Formula, Symmetry, System, Functional, Remark, Result
ordered Hf0.5Zr0.5O2, Pc, "yttrium-for-hafnium substitution paired with a lanthanum-for-zirconium substitution, polar orthorhombic phase, Hf and Zr in alternate (001) planes, charge -1, spin 1/2, about C1 symmetry, nucleus: O with 1 Zr at 2.10 Å, 2 Hf at 2.12 to 2.28 Å and 1 La at 2.45 Å, 4.7 Å from the atom with the most spin", PBEsol on HSE06 geometries, this charge is never the stable one, isotropic ¹⁷O hyperfine coupling a -2.12 MHz; axial ¹⁷O hyperfine coupling b (A∥ = a + 2b) -4.73 MHz; quadrupole coupling eQVzz/h of ¹⁷O -1.33 MHz; net spin on the atom (in its Voronoi cell) 0.030 electrons
hafnon (hafnium silicate), -, "antisite silicon on the hafnium sublattice paired with an aluminum-for-silicon substitution, charge -2, spin 1/2, about C1 symmetry, nucleus: O with 2 Si at 1.65 to 1.76 Å and 1 Hf at 2.35 Å, 1.76 Å from the atom with the most spin", DD-PBE0 on HSE06 geometries, -, isotropic ¹⁷O hyperfine coupling a -87.1 MHz; axial ¹⁷O hyperfine coupling b (A∥ = a + 2b) -7.76 MHz; quadrupole coupling eQVzz/h of ¹⁷O -4.81 MHz; net spin on the atom (in its Voronoi cell) 0.052 electrons
monoclinic hafnium oxide, P2_1/c, "tantalum-for-hafnium substitution paired with a calcium-for-hafnium substitution, charge -2, spin 1/2, about C1 symmetry, nucleus: O with 3 Hf at 2.09 to 2.29 Å and 1 Ta at 2.26 Å, 2.26 Å from the atom with the most spin", r²SCAN on HSE06 geometries, in a test radical the isotropic part was over 25% off the all-electron value, isotropic ¹⁷O hyperfine coupling a -3.51 MHz; axial ¹⁷O hyperfine coupling b (A∥ = a + 2b) -3.69 MHz
antiferrodistortive strontium titanate, -, "ruthenium-for-titanium substitution, charge +1, spin 3/2, about C1 symmetry, nucleus: O with 1 Ru at 1.94 Å, 1 Ti at 2.01 Å and 2 Sr at 2.67 to 2.74 Å, 1.94 Å from the atom with the most spin", DD-PBE0 on HSE06 geometries, some of the distortion may be the host's own, isotropic ¹⁷O hyperfine coupling a -1.95 MHz; axial ¹⁷O hyperfine coupling b (A∥ = a + 2b) 3.79 MHz; quadrupole coupling eQVzz/h of ¹⁷O -4.06 MHz; net spin on the atom (in its Voronoi cell) 0.132 electrons